Simulation summary

According to r2SCAN, Co3Mn2RuO8 (C2/m) has a largest on-site spin moment of 3.790 μB.

At the SevenNet-0 (machine-learned potential) level, rutile HfO2 shows an E − E(Pca21) of 1.20 meV per atom.

According to PET-OMat-S (machine-learned potential), Ti4Hf2C5 (R-3m) has a softest optical mode frequency at q = 0 (negative if unstable) of 91.37 cm-1.

At the SevenNet-0 (machine-learned potential) level, ZrTiN2 (P4/mmm) shows an average volume per atom of 11.1 Å³/atom.

According to PBE, ZnGaS2Cl (P2/m) (pressurized to 3 GPa) has a computed E_gap of 0.84 eV.

At the PET-OMat-S+D3(BJ) (machine-learned potential) level, AlSc5GaN7 (Cm) shows an isotropic shear modulus μ (Hill approximation) of 138.4 GPa, a Young's modulus (Voigt–Reuss–Hill average) of 340.2 GPa, a ν_VRH of 0.229, a v_L (polycrystal) of 9.158 km s⁻¹, a polycrystalline transverse sound velocity of 5.432 km s⁻¹ and a θ_D from the mean sound velocity of 815.2 K.

At the PBEsol level, TiSi3O8 (Immm) shows an average volume per atom of 8.5 Å³/atom.

According to HSE06, CdCo3O4 (P3m1) has a largest on-site spin moment of 2.518 μB.

According to r2SCAN+rVV10, PtNiSe2 (R3m) has a density of states within about 0.2 eV of the Fermi energy of 0.543 states/eV per atom and a ⟨v_F⟩ of 5.978 10⁵ m/s.

At the PBE level, TaNbC2 (P4/mmm) shows a density of states within about 0.2 eV of the Fermi energy of 0.337 states/eV per atom.

According to PET-OMat-S (machine-learned potential), HfTaAl3C4 (P-6m2) has an average volume per atom of 11.6 Å³/atom.

At the r2SCAN+D3(BJ) level, TeI2 (P42/mnm) (lattice parameters set to SeI2 values) shows a computed direct band gap of 0.959 eV.